{"compound": "ZrNbCAs", "space_group": "#164", "system": "neutral As-on-C antisite (AsC) (next to 6 Zr), 32 atoms/cell", "method": "hybrid DFT (HSE06)", "density of states within about 0.4 eV of the Fermi level [states/eV per atom]": 0.218}
{"compound": "Lu₆Al₂N", "space_group": "#225", "method": "DFT (PBEsol)", "density of states within about 0.4 eV of the Fermi level [states/eV per atom]": 0.703, "shear modulus (Hill average) [GPa]": 51.59, "Young's modulus (Hill average) [GPa]": 125.7, "elastic constant C11 [GPa]": 131.5, "elastic constant C12 [GPa]": 45.99, "elastic constant C44 [GPa]": 58.50}
{"compound": "Y3AlN", "space_group": "Pm-3m", "system": "In substituting for Al, 1 in 8", "method": "OFR2", "density of states within about 0.4 eV of the Fermi level [states/eV per atom]": 0.393}
{"compound": "ZrSnS₃Se", "space_group": "#1", "method": "rev-vdW-DF2", "density of states within about 0.4 eV of the Fermi level [states/eV per atom]": 0.192}
{"compound": "TiSbSe₄", "system": "neutral vacancy on the Se sublattice (VSe) (next to 2 Sb and 1 Ti) in a sheet, 36 atoms/cell", "method": "DFT (PBEsol)", "density of states within about 0.4 eV of the Fermi level [states/eV per atom]": 0.290}
{"compound": "D022 tantalum trialuminide", "space_group": "#139", "system": "substitutional Be impurity at the Al site (BeAl) (site 1 of 2), Be doping level: 16.7%", "method": "MS2", "density of states within about 0.4 eV of the Fermi level [states/eV per atom]": 0.273}
{"compound": "La₂Ir₄GeAs₃", "space_group": "#115", "method": "DFT (PBEsol)", "density of states within about 0.4 eV of the Fermi level [states/eV per atom]": 0.528}
{"compound": "LuPt₅P", "space_group": "#123", "method": "DFT (PBEsol)", "density of states within about 0.4 eV of the Fermi level [states/eV per atom]": 0.241}
{"compound": "HgAsP", "space_group": "#156", "method": "rVV10", "density of states within about 0.4 eV of the Fermi level [states/eV per atom]": 0.049}
{"compound": "Zr₂AuZn", "space_group": "#139", "method": "DFT (r2SCAN)", "density of states within about 0.4 eV of the Fermi level [states/eV per atom]": 0.924}
{"compound": "BaLaRu₂Ge₂", "space_group": "#99", "method": "r2SCAN+rVV10", "density of states within about 0.4 eV of the Fermi level [states/eV per atom]": 0.615}
{"compound": "WMo2Al", "space_group": "P42/mmc", "system": "neutral Mo vacancy, 32-atom cell", "method": "HSEsol", "density of states within about 0.4 eV of the Fermi level [states/eV per atom]": 0.396}
{"compound": "Ta7Ru6B8", "space_group": "P6/m", "system": "Ga substituting for B (6-fold site), 1 in 16", "method": "MS-B86bl", "density of states within about 0.4 eV of the Fermi level [states/eV per atom]": 0.411}
{"compound": "Pt4Cu", "space_group": "C2/m", "system": "Cd substituting for Cu, 1 in 6", "method": "BLYP", "remark": "doubtful: the average over energy may be far from the value at the Fermi level itself, and can even change the other way", "density of states within about 0.4 eV of the Fermi level [states/eV per atom]": 1.084}
{"compound": "Cu₃AsS₄", "space_group": "#215", "system": "neutral interstitial Cl atom (Clᵢ), 32 atoms/cell", "method": "DFT (PBEsol)", "density of states within about 0.4 eV of the Fermi level [states/eV per atom]": 0.348}
{"compound": "TaNbW₂Se₈", "space_group": "#156", "system": "neutral vacancy on the Se sublattice (VSe) (site 2 of 8), 36 atoms/cell", "method": "hybrid DFT (HSE06)", "density of states within about 0.4 eV of the Fermi level [states/eV per atom]": 0.325}
{"compound": "Hf₄TaSSe₉", "space_group": "#1", "method": "mBEEF", "density of states within about 0.4 eV of the Fermi level [states/eV per atom]": 0.254}
{"compound": "Ni₃Cu₂Ga", "space_group": "#65", "system": "neutral vacancy on the Ni sublattice (VNi) (next to 6 Cu, 2 Ga and 4 Ni), 36 atoms/cell", "method": "DFT (PBEsol)", "density of states within about 0.4 eV of the Fermi level [states/eV per atom]": 0.716}
{"compound": "AuCu₇Sn₈", "space_group": "#10", "system": "neutral vacancy on the Cu sublattice (VCu) (site 2 of 5), 32 atoms/cell", "method": "DFT (PBEsol)", "density of states within about 0.4 eV of the Fermi level [states/eV per atom]": 0.341}
{"compound": "BaSrTaNbO₆", "space_group": "#216", "method": "mBEEF", "density of states within about 0.4 eV of the Fermi level [states/eV per atom]": 0.264}
{"compound": "MnFe2Ni3", "space_group": "P4/mmm", "method": "AM05", "density of states within about 0.4 eV of the Fermi level [states/eV per atom]": 1.141, "spin polarisation near the Fermi level [%]": -17.69, "largest spin moment on one atom [μB]": 2.542}
{"compound": "Y8C3N", "space_group": "R-3m", "method": "r2SCAN+SOC", "density of states within about 0.4 eV of the Fermi level [states/eV per atom]": 0.691}
{"compound": "Ge₄C", "space_group": "#2", "system": "substitutional Bi impurity at the Ge site (BiGe) (site 1 of 4), site fraction 1/24", "method": "r2SCAN+SOC", "density of states within about 0.4 eV of the Fermi level [states/eV per atom]": 0.112}
{"compound": "Sc₁₉SbGe₁₂", "space_group": "#149", "method": "DFT (r2SCAN)", "density of states within about 0.4 eV of the Fermi level [states/eV per atom]": 0.591}